At the ωB97M-V/SMD//B3LYP-D4 level, the second transition state in the aqueous cleavage of the Si-Cl bond of SiCl(OH)2-Cl by HF (3 further explicit waters, etchant at 1 mol/L, associative path; at this point: Si-Cl breaks) shows a Si-Cl Wiberg bond order (bond to the leaving group) of 0.39, an intrinsic atomic orbital charge on the central Si of 1.74 e and an intrinsic atomic orbital charge on the leaving Cl of -0.67 e. According to ωB97M-V/SMD//B3LYP-D4, the second transition state in the aqueous cleavage of the Si-Cl bond of SiCl(OH)2-Cl by F⁻ (3 further explicit waters, etchant at 1 mol/L, associative path; at this point: Si-Cl breaks) has a Si-Cl Wiberg bond order (bond to the leaving group) of 0.37, an intrinsic atomic orbital charge on the central Si of 1.74 e and an intrinsic atomic orbital charge on the leaving Cl of -0.70 e. According to ωB97M-V/SMD//B3LYP-D4, the second transition state in the aqueous cleavage of the Si-Cl bond of Si(SiH3)3-Cl (a cluster model of silicon after a halogen's etch) by water (helped by HF) (3 further explicit waters, etchant at 1 mol/L, associative path; at this point: Si-Cl breaks and H transfer) has a Si-Cl Wiberg bond order (bond to the leaving group) of 0.21, an intrinsic atomic orbital charge on the central Si of 0.37 e and an intrinsic atomic orbital charge on the leaving Cl of -0.66 e. At the ωB97M-V/SMD//B3LYP-D4 level, the intermediate in the aqueous cleavage of the Si-Cl bond of SiH(SiH3)2-Cl (a cluster model of silicon after a halogen's etch) by HF (3 further explicit waters, etchant at 1 mol/L, associative path; at this point: adduct) shows a Si-Cl Wiberg bond order (bond to the leaving group) of 0.23, an intrinsic atomic orbital charge on the central Si of 0.64 e, an intrinsic atomic orbital charge on the leaving Cl of -0.69 e and a Si-F Wiberg bond order (new bond) of 0.48.